First-principles data

diffusion of the Ni vacancy along the Σ5 (210)[001] symmetric tilt grain boundary in CsCl-type NiAl by RPBE (remark: not checked against measurements) => barrier height for diffusive migration along [001] 0.30 eV, barrier height for diffusive migration along [1-20] 1.79 eV, lowest activation energy for migration along the boundary minus that in the bulk -2.08 eV, migration barrier in the easiest direction minus the bulk's, plus the segregation energy -2.13 eV
gas-phase dissociative electron attachment e⁻ + SnMe3(dmp) → SnMe3⁻ + dmp, dmp: 3-dimethylaminopropyl by PBE0-D3(BJ)//ωB97X-D3(BJ) (remark: not checked against measurements) => thermochemical threshold Eth(0 K) 1.32 eV
moly disilicide (space group I4/mmm, No. 139), C11b structure, under a constant hydrostatic pressure of 4 GPa, in tension along [100], other stresses relaxed, stress and strain counted from the hydrostatic state by r2SCAN meta-GGA (remark: not checked against measurements; approximate; only a few wavevectors were tested) => ideal strength (true stress, limited by phonon instability) 40.9 GPa, critical engineering tensile strain εc for the first lattice instability 14.7 %
sublimation 1/2 Ga2(hmds)2(Me)2(NH2)2(s) → GaC7H23N2Si2(g), molecular crystal, space group P21/c, 2 formula units per primitive cell by rev-vdW-DF2 (remark: this method missed its lab check on differences between like compounds; this functional's sublimation energies depend on the pseudopotentials) => static energy of sublimation ΔE_sub, phonons and molecular vibrations excluded 164.1 kJ/mol, enthalpy of sublimation at 298 K, estimated as the static sublimation energy minus 2RT 159.2 kJ/mol
H impurity at the coincidence-matched Ir(111)/bilayer-graphene heterointerface, one solute atom per 0.83 nm², matched at 13:16 surface cells, rotated by 13.9°, graphene strained by -0.5% and -0.5% by rev-vdW-DF2 (remark: the same calculation in r2SCAN missed its lab check; an idealized interface, with no sites tried inside the graphene) => segregation-induced change in the ideal work of separation per solute atom left on the graphene side (Rice-Wang, negative = embrittling) 1.87 eV
clean tungsten (110) surface, inhibitor layer of butanoic acid (bound by nPrCOOH → C4H7O* + O* + ½ H2), 1.48 nm² cell by optB88-vdW//r²SCAN+rVV10 (remark: r2SCAN+rVV10 missed its lab check on layers' densities and losses; the first product reacted further) => ΔE per molecule added, θ = 0 → 0.7 nm⁻² -3.81 eV, ΔE per molecule added, θ = 0.7 → 1.3 nm⁻² -4.05 eV, ΔE per molecule added, θ = 1.3 → 2 nm⁻² -3.99 eV, ΔE per molecule added, θ = 2 → 2.7 nm⁻² -3.66 eV, ΔE per molecule added, θ = 2.7 → 3.4 nm⁻² -2.78 eV, ΔE per molecule added, θ = 3.4 → 4 nm⁻² -2.64 eV
bimolecular surface reaction of MoF5 and AlH3 adsorbates to AlH3F and MoF4 adsorbates on the (110) face of molybdenum by RPBE//rev-vdW-DF2 (remark: a reactant or product has no intact minimum; further bonds break past the saddle) => ETS − EIS, with the reactants adsorbed separately as the initial state 1.06 eV
Sc-doped wurtzite AlN with Sc on 25% of cation sites, (0001) film at -3% biaxial strain, one quasi-random Al36Sc12N48 cell, uniform polarization reversal through the layered hexagonal structure by r²SCAN+rVV10 => transition-state volume per cation 19.60 Å3, transition-state c/a ratio 1.485, calculated band-gap energy (at the transition state) 2.19 eV
reaction Hf(N(CH3)2)2(NH2)* → Hf(N(CH3)2)2* + NH2* on Hf/N-terminated HfN(100) by RPBE//rev-vdW-DF2 (remark: this method puts whole depositions too far uphill; the program warned about an electronic state) => reaction energy relative to isolated adsorbed species, without coadsorbate interactions 0.22 eV
germanium, substitutional Pt dopant (PtGe), net spin 0 μB at charge 0 and 1 μB at charge -1 by HISS (remark: the spin is unsure; such values missed their lab check) => vertical luminescence energy for conduction-band electron capture, initial defect charge 0 0.34 eV, vertical defect-to-conduction-band transition energy, initial charge -1 0.64 eV, vertical luminescence energy for valence-band hole capture, initial defect charge -1 0.42 eV, vertical photoionisation energy for hole release from charge state 0 0.72 eV
adsorbed Ni(PF3)4 on NiSi(111) (mixed Ni/Si termination, H precoverage 2.6 nm⁻²), 1.54 nm² cell by RPBE//rev-vdW-DF2 (remark: the same calculation in rev-vdW-DF2 missed its lab check on clean surfaces) => adsorption energy ΔE_ads (exothermic negative) 0.24 eV, change in adsorption energy relative to the clean surface (positive = weaker binding) -0.01 eV
gas-phase electron-impact dissociative ionization Si(SiH3)Cl + e⁻ → Cl⁺ + Si(SiH3) + 2e⁻ by B2GP-PLYP-D3(BJ)//ωB97X-D3(BJ) (remark: not checked against measurements) => thermochemical threshold Eth(0 K) 17.14 eV
HfO2 (space group Pca21), vacancy of O, charge +1, spin 1/2, on the O site with 3 Hf at a mean 2.10 Å, about C1 symmetry, nucleus: Hf with 6 O at 2.10 to 2.20 Å, with the most spin by PBEsol on HSE06 geometries (remark: hardly checked against measurements for such a metal; the electron may be partly the host's own; the orbital term is left out, and may be large; the isotropic part lacks core polarization) => Hf-177 isotropic HFCC 195 MHz, ¹⁷⁷Hf dipolar HFC A_dip (A∥ = A_iso + 2A_dip) 13.4 MHz
Ru(0001) + 4.0 Cl nm⁻² (terrace), etch step *RuCl2 + *Cl → RuCl3(g) (the Ru is an adatom, and takes Cl from the terrace), 1.01 nm² cell by r²SCAN+rVV10 (remark: not checked against measurements; other bonds change too; the open-shell product is less sure) => overall barrier including desorption (largest rise from any state to a later one) 5.99 eV
SiOCH, modeled as methylated amorphous SiO2 with 2.8 Si-CH3 and 1.4 OH per nm², reaction O-H* + HfCp(NMe2)3 → O-Hf(NMe2)3* + CpH (HfCp(NMe2)3 = (cyclopentadienyl)tris(dimethylamido)hafnium), 1.45 nm² cell by rev-vdW-DF2//r²SCAN+rVV10 (remark: not checked against measurements; one patch of a glass that a learned potential made; the gaseous product is hardly bound there; the slab may have a lower form) => energy of the adsorbed products relative to the separated reactants -0.41 eV
gas-phase reaction Al(CH3CH(CH2)CH3)2(EtCp) → Al(CH3CH(CH2)CH3)2 + EtCp by a collision-limit estimate on CCSD(T)//PBE0-D3(BJ) with Lindemann falloff (remark: not checked against measurements) => log10 of an upper bound on the rate constant in s⁻¹ at 300 °C, in 100 Pa of N2 -9.7
La,F-codoped monoclinic HfO2 (P21/c) with La on 6.25% of cation sites and F on 3.12% of anion sites, stress-free, one quasi-random Hf30La2O62F2 cell by r²SCAN+rVV10 (remark: not checked against measurements) => pseudocubic short-axis length 5.150 Å, intermediate pseudocubic lattice parameter 5.211 Å, longest pseudocubic lattice constant 5.306 Å
Ni(PF3) on the Si-terminated (111) surface of NiSi2 by optB88-vdW//rev-vdW-DF2 (remark: the same calculation in rev-vdW-DF2 missed its lab check) => formation energy relative to Ni(s), HF(g), PH3(g) and H2(g) -3.13 eV
wz-AlN:In,La with 8.33% In and 8.33% La as percentages of all cation sites, stress-free, one quasi-random Al40In4La4N48 cell by HSE06 hybrid DFT => static k value perpendicular to the c-axis at fixed strain 9.62, static dielectric constant parallel to c at constant strain, ε∥^S 11.26
adsorbate-free Ir(111), C atom (in C4H10NSi; bonded to 2 H, N and C; one of 2 alike) of reacted SiH3(NEt2) (split into C4H10NSi (on Ir) and 3 × H (on Ir)), coverage 0.98 per nm² by r²SCAN ΔSCF on r²SCAN+rVV10 geometries (remark: its lab check passed, but had no case like this; other products may be lower; the hole is probably overscreened in this small cell; a charge-transfer final state, so the main line may lie higher) => C 1s binding energy (referenced to the Fermi level, calibrated to one measured line) 285.63 eV
single O vacancy in the near-interface region of an amorphous Al2O3/(-201)-oriented β-Ga2O3 structure, 1.1 Å into the β-Ga2O3 from interface 1, total charge +1, reaction: H in the O vacancy → the vacancy + H on a nearby anion by r²SCAN + harmonic transition-state theory (remark: one path at one site in one model; the products have a lower arrangement; only H's modes are counted; no tunnelling; not checked against measurements) => factor by which the reverse reaction is faster with hydrogen than with deuterium at 125 °C 4.1, factor by which the reverse reaction is faster with hydrogen than with deuterium at 400 °C 2.4
gas-phase electron-impact dissociative ionization RhCl(NH2) + e⁻ → Cl⁺ + Rh(NH2) + 2e⁻ by B2GP-PLYP-D3(BJ)//ωB97X-D3(BJ) (remark: not checked against measurements; a ground state's spin is unsure) => thermochemical threshold Eth(0 K) 16.31 eV
freestanding Hf0.5Zr0.5O2 membrane with (100) faces and 12 cation layers, derived from the tetragonal P42/nmc polymorph, indexed on a 3.6 × 3.6 × 5.2 Å cell, Hf and Zr in alternate planes, bare by one-shot HSE06 on r²SCAN+rVV10 orbitals and geometries (remark: this method missed its lab check; it may have no barrier to the lower form; only metastable; the k-mesh can miss a band edge) => E_vac − E_VBM(bulk) on the side with the higher vacuum level 7.75 eV, ionization energy from the bulk VBM at the surface with the lower vacuum level 6.91 eV
Si(100)-2×1:H, with a single H on every dimer atom, reaction Si-H* + TiBr4 → Si-Br* + TiHBr3, 1.18 nm² cell by HSE06-D3(BJ)//r²SCAN+rVV10 (remark: r2SCAN+rVV10 missed its lab check on barriers) => energy barrier with respect to the adsorbed state 0.94 eV, apparent activation energy relative to the separated reactants 0.29 eV